DFT results

CoNiAl2 (space group Pmm2); DFT-PBE; formation energy: -0.4 eV per atom
HfZrC2 (space group R-3m), (10-10) surface, 3.8 Å film; DFT-PBEsol; average nearest-neighbor distance ⟨dNN⟩: 2.161 Å; z_max − z_min of the slab's atomic positions: 2.321 Å; shortest interatomic distance: 2.133 Å